First-principles data

Rh-Cu compound RhCu$_7$ [Fm$\bar{3}$m, cubic], neutral Cu vacancy (next to 10 Cu and 2 Rh), 32-atom simulation cell / r²SCAN / near-Fermi-level density of states (DOS, window half-width ≈ 0.4 eV) 0.484 states/eV per atom
calcium lanthanum cobalt germanide CaLaCo$_4$Ge$_4$ [P4/mmm, tetragonal], Zr substitutional on La, 1/4 substitution / PET-OMat-S (machine-learned potential) / energy of substitution 0.92 eV